Simulation summary

Calculations on Ca on Al's site in wurtzite AlN (space group P63mc) (charge +1, spin 1, about Cs symmetry, nucleus: N with 3 Al at 1.91 to 1.94 Å and 1 Ca at 2.23 Å, with the most spin, mean of 2 alike) with r²SCAN on HSE06 geometries yield a CQ(¹⁴N) of 4.66 MHz and an integrated spin magnetization in the atom's Voronoi volume of 0.687 electrons.